Simulation summary

- reaction RuO(dmpd)* → RuO* + dmpd* on Ru(0001), dmpd: 2,4-dimethylpentadienyl: rev-vdW-DF2 (remark: close to its periodic image, so may depend on the cell's size; the barrier may be far too high, as the path may not begin at the reactant's lowest pose; the saddle is mainly another motion than the bond's breaking) Ru-C distance in the transition state (breaking bond) 3.67 Å, magnitude of the transition state's imaginary frequency (rigid slab) 105 cm-1, net Bader charge on the adsorbate in the transition state -1.07 e, zero-point correction to the forward barrier -0.02 eV